{"compound": "Al3 N7 Sc4", "space_group": "Cm", "system": "C substituting for N (site 4 of 7), 1 out of 21", "method": "r²SCAN+D3(BJ)", "substitution energy [eV]": 4.43}
{"compound": "TiNi5Si", "space_group": "P4/mmm", "system": "Ag substituting for Ni (12-fold site), 1 in 20", "method": "PBEsol", "substitution energy [eV]": 1.68}
{"compound": "Al3 La1 Pd2", "space_group": "P6/mmm", "system": "In substituting for Pd, 1 out of 12", "method": "MACE-MPA-0 (machine-learned potential)", "substitution energy [eV]": 1.99}
{"compound": "Co1 Fe1 Sc1 Si2", "space_group": "I4̄m2", "system": "Mn substituting for Fe, 1 out of 5", "method": "r²SCAN+rVV10", "substitution energy [eV]": -0.17}
{"compound": "ordered Hf₀.₅Zr₀.₂₅Ti₀.₂₅N", "space_group": "P4/mmm", "system": "C substituting for N (next to 4 Hf and 2 Zr), 1 out of 16", "method": "MACE-MPA-0 (machine-learned potential)", "substitution energy [eV]": 1.26}
{"compound": "anti-CdI2-type Ti₂O", "space_group": "P3̄m1", "system": "S substituting for O, 1 out of 9", "method": "r2SCAN", "substitution energy [eV]": 4.02}
{"compound": "W2RuNi", "space_group": "P4/mmm", "system": "Cu substituting for Ni, 1 in 8", "method": "PBEsol", "substitution energy [eV]": 0.71}
{"compound": "ZrNiGe half-Heusler", "system": "P substituting for Ge, 1 out of 8", "method": "PET-MAD-S 1.6 (machine-learned potential)", "substitution energy [eV]": -0.54}